First-principles data

Si2H6 adsorbed on Si-terminated tetragonal MoSi2(112) / rev-vdW-DF2 / zero-point energy change on adsorption: 0.02 eV / net Bader charge on the adsorbate: -0.05 e / work function change on adsorption (one adsorbate per 1.24 nm²): -0.01 eV / highest harmonic wavenumber of the adsorbate: 2148 cm-1
indium gallium zinc oxide InGaZnO4 (#10), N dopant on an O site, Ga and Zn ordered in rows, charge 0, spin 1/2, on the O site with 2 Ga and 2 Zn at a mean 2.03 Å, about Cs symmetry, nucleus: O with 2 Ga at 1.88 to 2.20 Å and 2 Zn at 1.97 to 1.98 Å, 2.77 Å from the atom with the most spin, mean of 2 alike / PBEsol on HSE06 geometries / isotropic ¹⁷O hyperfine coupling a: -12.6 MHz / axial ¹⁷O hyperfine coupling b (A∥ = a + 2b): -7.23 MHz / quadrupole coupling eQVzz/h of ¹⁷O: 2.88 MHz / net spin on the atom (in its Voronoi cell): 0.042 electrons